DFT results

We ran r2SCAN+SOC on p-type carriers in orthorhombic BaYAuTe2Se (Cmcm, #63) (remark: The undoped crystal's own electrons and holes change the coefficient by 10 μV/K or more up to 10¹⁸ per cm³ at 900 K, and the second set's often at heavier doping and lower temperature too. Those values hang on the gap, and on giving electrons and holes the same relaxation time. r2SCAN usually makes a gap too narrow. HSE06 gives these bands a gap of 1.18 eV) and found that its (PF/τ)_max (300 K) is 2.7 ×10¹⁰ W/(m K² s), its (PF/τ)_max (600 K) is 9.2 ×10¹⁰ W/(m K² s) and its (PF/τ)_max (900 K) is 18 ×10¹⁰ W/(m K² s).

When p-type carriers in monoclinic CaPd2F6 (C2/c, #15) is calculated with r2SCAN+SOC (remark: The undoped crystal's own electrons and holes change the coefficient by 10 μV/K or more up to 10¹⁹ per cm³ at 900 K, and the second set's often at heavier doping and lower temperature too. Those values hang on the gap, and on giving electrons and holes the same relaxation time. r2SCAN usually makes a gap too narrow. HSE06 gives these bands a gap of 2.71 eV), the (PF/τ)_max (300 K) is 11 ×10¹⁰ W/(m K² s), the (PF/τ)_max (600 K) is 19 ×10¹⁰ W/(m K² s) and the (PF/τ)_max (900 K) is 24 ×10¹⁰ W/(m K² s).

When electrons in AgZn3InS5 (P1) is calculated with HSE06+SOC, the (PF/τ)_max (300 K) is 1.8 ×10¹⁰ W/(m K² s), the (PF/τ)_max (600 K) is 4.9 ×10¹⁰ W/(m K² s) and the (PF/τ)_max (900 K) is 8.6 ×10¹⁰ W/(m K² s).

When p-type carriers in alpha-hafnium oxide phosphate is calculated with r2SCAN+SOC, the (PF/τ)_max (300 K) is 10 ×10¹⁰ W/(m K² s), the (PF/τ)_max (600 K) is 19 ×10¹⁰ W/(m K² s) and the (PF/τ)_max (900 K) is 20 ×10¹⁰ W/(m K² s).

We ran HSE06+SOC on electrons in CaHAsO4·2H2O (Cc) and found that its (PF/τ)_max (300 K) is 3.0 ×10¹⁰ W/(m K² s), its (PF/τ)_max (600 K) is 8.2 ×10¹⁰ W/(m K² s) and its (PF/τ)_max (900 K) is 15 ×10¹⁰ W/(m K² s).

We ran HSE06+SOC on electrons in InGa7As8 (F-43m) and found that its (PF/τ)_max (300 K) is 1.2 ×10¹⁰ W/(m K² s), its (PF/τ)_max (600 K) is 8.8 ×10¹⁰ W/(m K² s) and its (PF/τ)_max (900 K) is 24 ×10¹⁰ W/(m K² s).

When p-type carriers in cubic Ba2LaAuO6 (Fm-3m, #225) is calculated with r2SCAN+SOC, the (PF/τ)_max (300 K) is 13 ×10¹⁰ W/(m K² s), the (PF/τ)_max (600 K) is 19 ×10¹⁰ W/(m K² s) and the (PF/τ)_max (900 K) is 23 ×10¹⁰ W/(m K² s).

We ran HSE06+SOC on conduction-band electrons in cubic hafnium oxide (Fm-3m, #225) and found that its peak τ-scaled power factor σS²/τ at room temperature under the constraint abs(S) ≥ 100 μV K⁻¹ is 12 ×10¹⁰ W/(m K² s).

We ran r2SCAN+SOC on conduction-band electrons in rhombohedral CdGaSbSe (R3m, #160) (remark: The undoped crystal's own electrons and holes change the coefficient by 10 μV/K or more up to 10¹⁸ per cm³ at 900 K, and the second set's often at heavier doping and lower temperature too. Those values hang on the gap, and on giving electrons and holes the same relaxation time. r2SCAN usually makes a gap too narrow. HSE06 gives these bands a gap of 0.74 eV) and found that its (PF/τ)_max (300 K) is 0.89 ×10¹⁰ W/(m K² s), its (PF/τ)_max (600 K) is 5.3 ×10¹⁰ W/(m K² s) and its (PF/τ)_max (900 K) is 18 ×10¹⁰ W/(m K² s).

When conduction-band electrons in monoclinic Sc2Te3 (scandium(III) telluride) (P2_1/m, #11) is calculated with HSE06+SOC, the (PF/τ)_max (300 K) is 19 ×10¹⁰ W/(m K² s), the (PF/τ)_max (600 K) is 41 ×10¹⁰ W/(m K² s) and the (PF/τ)_max (900 K) is 56 ×10¹⁰ W/(m K² s).

When conduction-band electrons in tetragonal Zn2SnTe4 (P-42m, #111) is calculated with r2SCAN+SOC (remark: The undoped crystal's own electrons and holes change the coefficient by 10 μV/K or more up to 10¹⁹ per cm³ at 300 K, up to 10¹⁹ at 600 K and up to 10²⁰ at 900 K, and the second set's often at heavier doping and lower temperature too. Those values hang on the gap, and on giving electrons and holes the same relaxation time. r2SCAN usually makes a gap too narrow. HSE06 gives these bands a gap of 0.19 eV), the peak τ-scaled power factor σS²/τ at 600 K under the constraint abs(S) ≥ 100 μV K⁻¹ is 9.4 ×10¹⁰ W/(m K² s) and the peak τ-scaled power factor σS²/τ at 900 K under the constraint abs(S) ≥ 100 μV K⁻¹ is 17 ×10¹⁰ W/(m K² s).

When electrons in TeO2 (Pmc21) is calculated with r2SCAN+SOC, the (PF/τ)_max (300 K) is 15 ×10¹⁰ W/(m K² s), the (PF/τ)_max (600 K) is 35 ×10¹⁰ W/(m K² s) and the (PF/τ)_max (900 K) is 53 ×10¹⁰ W/(m K² s).

We ran r2SCAN+SOC on electrons in CsLi(NH2)2 (P6222) and found that its (PF/τ)_max (300 K) is 2.8 ×10¹⁰ W/(m K² s), its (PF/τ)_max (600 K) is 7.7 ×10¹⁰ W/(m K² s) and its (PF/τ)_max (900 K) is 14 ×10¹⁰ W/(m K² s).

We ran HSE06+SOC on conduction-band electrons in weberite-type Ag2ZnAlF7 and found that its (PF/τ)_max (300 K) is 3.1 ×10¹⁰ W/(m K² s), its (PF/τ)_max (600 K) is 8.6 ×10¹⁰ W/(m K² s) and its (PF/τ)_max (900 K) is 15 ×10¹⁰ W/(m K² s).

We ran HSE06+SOC on p-type carriers in rhombohedral CdGa4P4S (R3m, #160) and found that its peak τ-scaled power factor σS²/τ at 600 K under the constraint abs(S) ≥ 100 μV K⁻¹ is 15 ×10¹⁰ W/(m K² s).

We ran r2SCAN+SOC on holes in YIr4B4 (P42/n) (remark: The undoped crystal's own electrons and holes change the coefficient by 10 μV/K or more up to 10²¹ per cm³ at 300 K, up to 10²¹ at 600 K and up to 10²¹ at 900 K, and the second set's often at heavier doping and lower temperature too. Those values hang on the overlap, and on giving electrons and holes the same relaxation time. r2SCAN can close a real gap. HSE06 gives these bands no gap) and found that its (PF/τ)_max (300 K) is 0.82 ×10¹⁰ W/(m K² s), its (PF/τ)_max (600 K) is 1.0 ×10¹⁰ W/(m K² s) and its (PF/τ)_max (900 K) is 1.6 ×10¹⁰ W/(m K² s).